DFT results

## W5Rh6Pt (Immm)
r2SCAN meta-GGA results
average net Bader charge per W atom: 0.79 e
average net Bader charge per Rh atom: -0.54 e
average net Bader charge per Pt atom: -0.71 e

## Ti<sub>4</sub>RhN<sub>2</sub> (Cmcm)
r2SCAN meta-GGA results
shear elastic modulus: 125 GPa
modulus of elasticity in tension: 316 GPa
Poisson ratio: 0.26
ρ: 6.23 g/cm³
B: 222 GPa
A<sub>U</sub>: 0.12

## Sc2HfGa9 (P4/mmm)
r2SCAN meta-GGA results
400–700 nm absorption cross section per volume of a sphere in water in the small-particle limit: 10 μm²/μm³
700–1350 nm absorption cross section per volume of a sphere in water in the small-particle limit: 4.4 μm²/μm³

## Ca<sub>2</sub>MgPt<sub>4</sub>Zn<sub>3</sub> (P-4m2)
r2SCAN meta-GGA results
density of states at the Fermi level: 0.33 per eV per atom